Formula & System & Functional & Remark & Result \\
\hline
amorphous phase of In-Ga-Zn-O with 2:1:3 cation stoichiometry & Zn atom (bonded to 4 O; 3.40 Å from the defect) at an O vacancy holding one H (charge -1; as H on metal; the missing O was bonded to 3 In; nearest metals In at 2.1 Å, In at 2.6 Å, In at 2.6 Å, Ga at 2.6 Å and Ga at 3.1 Å) & DFT (r2SCAN) & such values missed their lab check; a learned potential made the glass; the structure isn't a minimum in HSE06; it may ionize in a larger cell; metals trap two of the electrons, and in HSE06 such forms are almost never as stable as charge +1 & C_Q(⁶⁷Zn) -25.9 MHz; quadrupolar asymmetry 0.89 \\
amorphous phase of In-Ga-Zn-O with 5:1:6 cation stoichiometry & Zn atom (bonded to 5 O; 3.99 Å from the defect) at an O vacancy (charge +2; the missing O was bonded to 4 Zn; nearest metals Zn at 2.0 Å, Zn at 2.1 Å, Zn at 2.1 Å, Zn at 2.3 Å and Ga at 3.3 Å) & HSE06 on r²SCAN geometries & such values missed their lab check; a learned potential made the glass; the sign means little, as η is near 1 & C_Q(⁶⁷Zn) -20.6 MHz \\
amorphous In-Zn oxide (In:Zn = 5:1) & Zn atom (bonded to 4 O; 3.44 Å from the defect) at interstitial H (charge -1; as H on metal; nearest metals In at 1.9 Å, In at 2.0 Å, In at 2.9 Å, Zn at 3.1 Å and Zn at 3.4 Å) & HSE06 on r²SCAN geometries & such values missed their lab check; a learned potential made the glass; usually not the lowest form at this charge & C_Q(⁶⁷Zn) -22.0 MHz \\
amorphous phase of In-Ga-Zn-O with 1:1:2 cation stoichiometry & Zn atom (bonded to 4 O; 3.09 Å from the defect) at an O vacancy holding one H (charge +1; as H on metal; the missing O was bonded to 2 Ga and 1 Zn; nearest metals Ga at 1.8 Å, Zn at 2.2 Å, Ga at 2.9 Å, Zn at 3.1 Å and Zn at 3.2 Å) & DFT (r2SCAN) & such values missed their lab check; a learned potential made the glass; includes a lasting rearrangement of the glass & C_Q(⁶⁷Zn) -15.8 MHz; quadrupolar asymmetry 0.61 \\